Simulation summary

[DFT (LDA)] Ti2ZrPb3O9 (Cmmm, orthorhombic): conduction-band effective mass = 0.66 m0
[DFT-PBEsol] HgSO4 (F-43m, cubic), at 6 GPa: conduction-band effective mass = 0.47 m0
[DFT-PBE] Sn3SiC4 (P-43m): conduction-band effective mass = 2.27 m0
[DFT-PBEsol] Ga6P5As (P-4m2), -0.5% uniaxial strain along [100] (remark: doubtful): conduction-band effective mass = 0.37 m0
[WC] CdSnSe2, isolated sheet, +1.5% uniaxial strain along a shortest lattice vector: conduction-band effective mass = 0.32 m0
[DFT-PBEsol] AuBiSSe (R3m), at 3 GPa: conduction-band effective mass = 0.19 m0
[DFT-PBE] TaGaSn2O6 (P4/mmm, tetragonal) (remark: doubtful): conduction-band effective mass = 0.43 m0
[DFT (LDA)] alpha-WO3 (P4/nmm, tetragonal), -0.75% biaxial strain in the (001) plane (remark: doubtful): conduction-band effective mass = 0.24 m0; vs experiment: unstrained WO3 (P21/c): electron mass = 0.9 m_e (298 K, approximate value)
[DFT-r2SCAN] Zr2La2O7 (Fd-3m, cubic): conduction-band effective mass = 1.07 m0
[DFT-PBE] GaAl4InN6 (P3m1, trigonal), +3% biaxial strain in the (10-10) plane: conduction-band effective mass = 0.31 m0
[DFT-PBE] HfAl2BaO6 (P4/mmm, tetragonal): conduction-band effective mass = 0.55 m0
[r2SCAN+D3(BJ)] Hg2ZnTe3 (C2): conduction-band effective mass = 0.24 m0